DFT results

At the r²SCAN + Landauer transport level, Al at the Σ9 (111)/(-1-15)[1-10] asymmetric tilt grain boundary in fcc Cu (substituted for Cu, areal solute concentration 1.0 atoms/nm²) (remark: this method missed its lab check on pure metals' clean boundaries; a lower structure may exist; may not be converged) shows an additional specific resistance due to the solute of 0.003 fΩ m², an AR of 0.145 fΩ m², a mean reflection coefficient for electrons arriving from the (111) grain of 13.6 %, a mean reflection coefficient for electrons arriving from the (-1-15) grain of 14.5 % and an areal Landauer conductance of 0.9653 ×10¹⁵ S/m². At the r²SCAN + Landauer transport level, Si_Ni at the Σ5(210)[001] STGB in NiAl (CsCl structure) (segregant areal density 5.45 nm^-2) (remark: this method missed its lab check on pure metals' clean boundaries; may not be converged) shows an additional specific resistance due to the solute of 0.524 fΩ m², an AR of 1.34 fΩ m², an average electron reflection coefficient of 57.7 % and an areal Landauer conductance of 0.4302 ×10¹⁵ S/m². According to LAK + Landauer transport, Ti at the (11-23)[1-100] symmetric tilt grain boundary in hcp Ru (substituted for Ru, areal solute concentration 3.63 atoms/nm²) (remark: the same calculation in r2SCAN missed its lab check on pure metals' clean boundaries; may not be converged) has an additional specific resistance due to the solute of 0.007 fΩ m², an AR of 0.664 fΩ m², an average electron reflection coefficient of 53.7 % and an areal Landauer conductance of 0.8086 ×10¹⁵ S/m². According to LAK + Landauer transport, Ta at the Σ11 (113)[1-10] symmetric tilt grain boundary in fcc Rh (substituted for Rh, areal solute concentration 1.19 atoms/nm²) (remark: the same calculation in r2SCAN missed its lab check on pure metals' clean boundaries; the solute hardly binds there; the solute's site lies off the boundary plane; may not be converged) has an additional specific resistance due to the solute of 0.047 fΩ m², an AR of 0.233 fΩ m², an average electron reflection coefficient of 35.6 % and an areal Landauer conductance of 1.531 ×10¹⁵ S/m².